Simulation summary

Crystal	Case	Method	Remark	Si 2p binding energy shift with respect to the same atom without the defect [eV]
SiO2/Si(111) interface	Si atom (bonded to 3 O at 1.62 to 1.65 Å and 1 Si at 2.33 Å; 1.5 Å from the defect's centre; 1.7 Å into the amorphous SiO2 from the interface) at an O vacancy (charge 0; 2.5 Å into the amorphous SiO2 from the interface) in a stack	HSE06 ΔSCF	atoms' shifts narrowly missed their lab check; one small model of the interface; the frozen core made Si's shifts 12% too large in test molecules	-0.64